DFT results

Task: estimate the optPBE-vdW result for SrAg2GaSi (C2).
Answer: density of states within about 0.4 eV of the Fermi energy 0.405 states/eV per atom

Task: estimate the r²SCAN result for RhAsS (Pca2_1).
Answer: formation energy from the elements -0.8 eV atom⁻¹

Q: What does LDA give for thorium oxydifluoride (ThOF2) (Pmmn)?
A: The calculated minimum direct energy gap is 4.491 eV.

Q: What does GGA-PBEsol give for TiNbRu3Ga (Amm2) (+3% uniaxial strain along [001]) (remark: without LO-TO splitting)?
A: The top zone-centre optical mode is 268 1/cm.

Q: What does HSE give for MnFe2Si (Fm-3m) (applied [110]–[001] shear of +1.2%) (remark: doubtful: the cells may be in different spin or electronic states, so their differences needn't come from the stated change; without LO-TO splitting)?
A: The top zone-centre optical mode is 450 1/cm.

Q: What does GGA-PBEsol give for SrBe2PAs (I4mm) (remark: doubtful)?
A: The static dielectric constant is 31.

Q: What does r²SCAN give for Pt3Cd (Pm-3m) (+1.6% biaxial strain in the (001) plane, other dimensions held)?
A: The lowest zone-centre optic mode frequency (negative when imaginary) is 98.93 1/cm.

Q: What does HSEsol give for Sn5GeSi4C2 (Cm) (+1% biaxial strain in the (001) plane)?
A: The volume is 21 Å³/atom.